DFT results

When HfZr₂Sc₃CoBi₂ (Amm2) is calculated with DFT (PBEsol), the calculated band gap is 0.00 eV.

When Ni₅Ru₃Si₁₂ (C222) is calculated with mTASK, the calculated band gap is 0.00 eV.

When MgCdHg₂S₄ (P-4m2) is calculated with r²SCAN50, the calculated band gap is 3.96 eV.

We ran r²SCAN+rVV10 on a (1 0 0)-oriented Ti₂Mo₃ surface (C2/m) (19.0 Å film) and found that its calculated band gap is 0.00 eV.

When Zr4AlC2Sb (P-6m2) is calculated with DFT (PBEsol), the calculated band gap is 0.00 eV.

When the (010) surface of Be2HgZnSe4 (Cm) (9.7 Å film) is calculated with hybrid DFT (HSE06), the calculated band gap is 2.57 eV.

When Ga₂In₂B₂AsSb₅ (Pmm2) is calculated with hybrid DFT (HSE06), the calculated band gap is 0.39 eV.

When a (001) slab of Ag₂In (about 12 Å thick ({0001} on the underlying hexagonal axes), with Ga for the outermost In) is calculated with hybrid DFT (HSE06), the calculated band gap is 0.00 eV.